Computed values

compound, case, functional, remark, result
the aqueous cleavage of the Si-Si bond of Si(SiH3)2(OH)-SiH3 (a cluster model of silicon) by OH⁻, "4 further explicit waters, etchant at 1 mol/L, associative path", LC-ωPBE-D3(BJ)/SMD//B3LYP-D4, this method missed its lab check, "G_rel of the reactant complex (RC) at 25 °C, with the infinitely separated reactants set to zero -11.4 kJ/mol; first transition-state free energy with respect to infinitely separated reactants (silicon–oxygen bond formation and hydrogen transfer, 25 °C) 26.4 kJ/mol; relative Gibbs energy of intermediate 1 (adduct, 25 °C, separated reactants = 0) 22.0 kJ/mol; ΔG_TS2 (Si-Si breaking, T = 25 °C, relative to the free reactants) 44.6 kJ/mol; free energy of intermediate 2, with the bond cleaved and a new group on the centre, relative to the isolated reactants at 25 °C 22.2 kJ/mol; Gibbs free energy change at 25 °C from the isolated reactants to the third transition state (transfer of hydrogen) 22.6 kJ/mol"
attack of aqueous HF on Si(SiH3)3–H (molecular model of Si) with Si–H bond rupture, "associative pathway, 2 additional explicit waters, etchant concentration 1 mol/L", r2SCAN-D4/SMD//B3LYP-D4, this method missed its lab check, "G_rel of the reactant complex (RC) at 25 °C, with the infinitely separated reactants set to zero 30.2 kJ/mol; ΔGIM relative to the sum of the isolated reactants (adduct intermediate, T = 25 °C) 108.9 kJ/mol; G(TS2) − G(separated reactants) for Si–H cleavage with 2 H transfers at 25 °C 113.3 kJ/mol; Gibbs free energy of the product complex relative to the separated reactants at 25 °C -19.7 kJ/mol"
Si-Si scission by HF(aq) (Si model cluster: Si(SiH3)(OH)2-SiH3), "associative pathway, 6 additional explicit waters, etchant concentration 1 mol/L", ωB97M-V/SMD//B3LYP-D4, this method missed its lab check, "G_rel of the reactant complex (RC) at 25 °C, with the infinitely separated reactants set to zero 16.0 kJ/mol; G(TS1) − G(separated reactants) for Si–F formation at 25 °C 53.2 kJ/mol; relative Gibbs energy of intermediate 1 (adduct, 25 °C, separated reactants = 0) 41.3 kJ/mol; free energy of intermediate 2, with the bond cleaved and a new group on the centre, relative to the isolated reactants at 25 °C 46.5 kJ/mol; Gibbs free energy of the product complex relative to the separated reactants at 25 °C -114.4 kJ/mol"
scission of the Si-N bond of Si(OH)2F-NHSiH3 (a Si3N4 model cluster) by H2PO4⁻ in aqueous solution, "associative pathway, 3 additional explicit waters, etchant concentration 1 mol/L", r2SCAN-D4/SMD//B3LYP-D4, this method missed its lab check, "G_rel of the reactant complex (RC) at 25 °C, with the infinitely separated reactants set to zero -8.6 kJ/mol; G(TS1) − G(separated reactants) for Si–O formation at 25 °C 13.0 kJ/mol; relative Gibbs energy of intermediate 1 (adduct, 25 °C, separated reactants = 0) 2.5 kJ/mol; ΔG‡(TS2, H transfer) measured from the separated reactants at 25 °C 24.4 kJ/mol; second-intermediate free energy referenced to the free reactants (adduct, 25 °C) -3.8 kJ/mol; Gibbs free energy of TS3 (Si-N bond cleavage) relative to the separated reactants at 25 °C 2.2 kJ/mol"
HF2⁻-mediated Zr–O bond scission in the ZrO2 model cluster Zr(OH)3-OZr(OH)3 in water, "6 added explicit waters, c(etchant) = 1 mol/L, via initial addition of the new group to the metal", PBE0-D3(BJ)/SMD//B3LYP-D4, "this method missed its lab check; includes the metal's uptake of water; the metal may hold too few waters; forms with a further bridge, which can be much lower, were left out", "G_rel of the reactant complex (RC) at 25 °C, with the infinitely separated reactants set to zero -75.6 kJ/mol; G(TS1) − G(separated reactants) for Zr–F formation at 25 °C -38.5 kJ/mol; relative Gibbs energy of intermediate 1 (bond intact, new group other than H2O on the metal center, 25 °C, separated reactants = 0) -102.5 kJ/mol; free energy of the second transition state (formation of the Zr–F bond) relative to the isolated reactants at 25 °C -67.5 kJ/mol; ΔG(IM2) relative to isolated reactants (bond unbroken, new metal-bound group other than H₂O, T = 25 °C) -124.9 kJ/mol; Gibbs energy of the third transition state relative to the separated reactants (Zr-O forms and Zr-O breaks, 25 °C) -68.6 kJ/mol"
Si-Ge bond oxidation in SiGe (modeled as a Si(GeH3)(SiH3)(OH)-GeH3 cluster) by peracetic acid (PAA) in aqueous solution, "microsolvated by 3 additional H2O, c(etchant) = 1 mol/L, oxidation in multiple steps", ωB97M-V/SMD//B3LYP-D4, this method missed its lab check, "G_rel of the reactant complex (RC) at 25 °C, with the infinitely separated reactants set to zero 19.0 kJ/mol; Gibbs free energy of the first transition state (Si-O bond formation and 2 H transfers) relative to the separated reactants at 25 °C 78.4 kJ/mol; ΔGIM relative to the sum of the isolated reactants (adduct intermediate, T = 25 °C) 74.1 kJ/mol; Gibbs free energy of TS2 (Ge–O bond formation, Si–Ge and O–O bond cleavage) relative to the separated reactants at 25 °C 87.5 kJ/mol"
hydrolytic cleavage in water of the silicon–chlorine bond on a halogen-etched silicon surface modeled as a Si(SiH3)3–Cl cluster, "direct path (no adduct), 1 extra explicit water, pure water", LC-ωPBE-D3(BJ)/SMD//B3LYP-D4, this method missed its lab check, "G_rel of the reactant complex (RC) at 25 °C, with the infinitely separated reactants set to zero 23.2 kJ/mol; Gibbs free energy of the product complex relative to the separated reactants at 25 °C 37.0 kJ/mol"
the aqueous cleavage of the Sn-O bond of Sn(OH)F2-OSn(OH)3 (a cluster model of SnO2) by H3PO4, "3 further explicit waters, etchant at 1 mol/L, a path on which the metal first binds the new group", LC-ωPBE-D3(BJ)/SMD//B3LYP-D4, "this method missed its lab check; includes the metal's uptake of water; the metal may hold too few waters; forms with a further bridge, which can be much lower, were left out", "G_rel of the reactant complex (RC) at 25 °C, with the infinitely separated reactants set to zero -120.4 kJ/mol; G(TS1) − G(separated reactants) for Sn–O formation at 25 °C -105.2 kJ/mol; ΔG of the intermediate vs. separated reactants (bond intact, new ligand other than H2O on the metal, 25 °C) -157.2 kJ/mol; Gibbs free energy of the product complex relative to the separated reactants at 25 °C -135.9 kJ/mol"
Si–Si bond oxidation by H2O2 in the presence of HCl in water (Si(SiH3)3-SiH3 cluster model of Si), "3 additional explicit water molecules, 1 M preassociated etchant, single-step oxidation", ωB97M-V/SMD//B3LYP-D4, this method missed its lab check, "G_rel of the reactant complex (RC) at 25 °C, with the infinitely separated reactants set to zero 25.1 kJ/mol; ΔGTS relative to separated reactants, 2 Si-O bond formations, Si-Si scission, O-O scission and transfer of 2 H, 25 °C 127.7 kJ/mol; Gibbs free energy of the product complex relative to the separated reactants at 25 °C -448.4 kJ/mol"
"breaking of the Si-O bond in a cluster model of SiO2, Si(OH)2F-OSi(OH)3, on reaction with F⁻ in the aqueous phase", "1 explicit waters beyond the reactants, c(etchant) = 1 mol/L, associative", PBE0-D3(BJ)/SMD//B3LYP-D4, "this method missed its lab check; with so few waters the separated reactants lie too high, so the etchant seems too reactive", "G_rel of the reactant complex (RC) at 25 °C, with the infinitely separated reactants set to zero -44.5 kJ/mol; G(TS1) − G(separated reactants) for Si–F formation at 25 °C -19.6 kJ/mol; ΔGIM relative to the sum of the isolated reactants (adduct intermediate, T = 25 °C) -42.5 kJ/mol; G(TS2) − G(separated reactants) for the Si–O bond-breaking step at 25 °C 20.9 kJ/mol; Gibbs free energy of the product complex relative to the separated reactants at 25 °C -37.0 kJ/mol"
cleavage of the Y-O bond in Y(OH)2(H2O)-OSi(OH)3 (a model cluster for Y silicate) by aqueous H3PO4, "3 added explicit waters, c(etchant) = 1 mol/L, via initial addition of the new group to the metal", LC-ωPBE-D3(BJ)/SMD//B3LYP-D4, "this method missed its lab check; includes the metal's uptake of water; the metal may hold too few waters; forms with a further bridge, which can be much lower, were left out", "G_rel of the reactant complex (RC) at 25 °C, with the infinitely separated reactants set to zero -118.5 kJ/mol; G(TS1) − G(separated reactants) for Y–O formation at 25 °C -100.0 kJ/mol; free energy of the second transition state (formation of the Y–O bond) relative to the isolated reactants at 25 °C -119.1 kJ/mol; ΔG(IM2) relative to isolated reactants (bond unbroken, new metal-bound group other than H₂O, T = 25 °C) -145.5 kJ/mol"
H2O2 oxidation of the Si–H bond of the Si model cluster SiH(SiH3)2–H in water, "1 extra explicit H2O, 1 M etchant, multistep oxidation", ωB97M-V/C-PCM//B3LYP-D4, this method missed its lab check, "G_rel of the reactant complex (RC) at 25 °C, with the infinitely separated reactants set to zero 35.7 kJ/mol; G(TS1) − G(separated reactants) for Si–O formation at 25 °C 151.6 kJ/mol; ΔGIM relative to the sum of the isolated reactants (adduct intermediate, T = 25 °C) 146.6 kJ/mol; Gibbs free energy of TS2 (H–O bond formation, Si–H and O–O bond cleavage) relative to the separated reactants at 25 °C 159.5 kJ/mol; Gibbs free energy of the product complex relative to the separated reactants at 25 °C -382.3 kJ/mol"